Q: What does RPBE on rescaled rev-vdW-DF2 geometries give for substitutional Pt at a site 2.2 Å below the Ti(0001) surface (remark: the same calculation in rev-vdW-DF2 missed its lab check on pure metals; magnetic, but relaxed without spin)?
A: The ΔE_sub (Pt from Pt(s), Ti to Ti(s)) is -1.48 eV and the solute segregation energy (zero at the corresponding site 4.5 Å deep, negative where this site is more stable) is 0.25 eV.

Task: estimate the RPBE result for an In-on-Si substitution (In_Si) in cubic cobalt disilicide (Fm-3m, no. 225) (remark: not checked against measurements).
Answer: formation energy relative to the most stable In site in the extreme Co-rich limit, where a native defect has zero formation energy 0.00 eV, formation energy relative to the most stable In site in the extreme Si-rich limit, where a native defect has zero formation energy 0.00 eV and E_f − E_f,min for In sites at mid-range chemical potentials 0.00 eV